hydrogenated amorphous SiCN with 21 atomic percent hydrogen (simulated as Si46N32C26H28), reaction Si-H + H2O → Si-OH + H2 of one molecule with one Si-H bond, at one 1.49 Å bond picked for a low transition state, with the attacked Si bonded to 1 H, 1 N and 2 C, and the leaving H to 1 Si, with the molecule beside it, before it reacts by r²SCAN+rVV10 (remark: the glass is a bond-switching model) => distance from the attacked Si to the leaving H 1.49 Å, distance from the attacked Si to the molecule's O 5.19 Å, distance from the molecule's O to the transferred H 0.97 Å, distance from the leaving H to the transferred H 3.72 Å
hydrogenated amorphous silicon-carbon alloy (a-SiC:H) with 42 at.% H (model composition Si40C44H60), reaction Si-H + HF → Si-F + H2 of one molecule with one Si-H bond, at one 1.51 Å bond picked as typical, with the attacked Si bonded to 1 H and 3 C, and the leaving H to 1 Si, with the molecule beside it, before it reacts by r²SCAN+rVV10 (remark: the glass is a bond-switching model) => distance from the attacked Si to the leaving H 1.51 Å, distance from the attacked Si to the molecule's F 4.83 Å, distance from the molecule's F to the transferred H 0.96 Å, distance from the leaving H to the transferred H 2.83 Å
hydrogenated amorphous silicon (a-Si:H) containing 10% hydrogen (H12Si108 supercell), reaction Si-H + H2O → Si-OH + H2 of one molecule with one Si-H bond, at one 1.49 Å bond picked as typical, with the attacked Si bonded to H at 1.49, H at 1.49, Si at 2.30 and Si at 2.30 Å, and the leaving H to 1 Si, with the molecule beside it, before it reacts by r²SCAN+rVV10 (remark: a learned potential made the glass) => distance from the attacked Si to the leaving H 1.48 Å, distance from the attacked Si to the molecule's O 3.26 Å, distance from the molecule's O to the transferred H 0.97 Å, distance from the leaving H to the transferred H 2.02 Å
hydrogenated silicon nitride glass (SiN:H, H atomic fraction 20%) represented by Si44N62H26, reaction Si-H + NH3 → Si-NH2 + H2 of one molecule with one Si-H bond, at one 1.48 Å bond picked for a low transition state, with the attacked Si bonded to H at 1.48, N at 1.78, N at 1.81 and N at 1.82 Å, and the leaving H to 1 Si, with the molecule beside it, before it reacts by r²SCAN+rVV10 (remark: the glass is a bond-switching model) => distance from the attacked Si to the leaving H 1.47 Å, distance from the attacked Si to the molecule's N 3.91 Å, distance from the molecule's N to the transferred H 1.02 Å, distance from the leaving H to the transferred H 2.45 Å
hydrogenated amorphous SiCN with 39 atomic percent hydrogen (simulated as Si36N22C28H54), reaction Si-H + CH3OH → Si-OCH3 + H2 of one molecule with one Si-H bond, at one 1.49 Å bond picked as typical, with the attacked Si bonded to 1 H, 2 N and 1 C, and the leaving H to 1 Si, with the molecule beside it, before it reacts by r²SCAN+rVV10 (remark: the glass is a bond-switching model) => distance from the attacked Si to the leaving H 1.49 Å, distance from the attacked Si to the molecule's O 4.09 Å, distance from the molecule's O to the transferred H 0.98 Å, distance from the leaving H to the transferred H 4.57 Å
amorphous hydrogenated silicon-rich nitride (SiN:H) with 13 atomic percent hydrogen (simulation cell Si52N56H16), reaction Si-H + HF → Si-F + H2 of one molecule with one Si-H bond, at one 1.48 Å bond picked as typical, with the attacked Si bonded to 1 H and 3 N, and the leaving H to 1 Si, with the molecule beside it, before it reacts by r²SCAN+rVV10 (remark: the glass is a bond-switching model) => distance from the attacked Si to the leaving H 1.47 Å, distance from the attacked Si to the molecule's F 3.65 Å, distance from the molecule's F to the transferred H 0.96 Å, distance from the leaving H to the transferred H 2.52 Å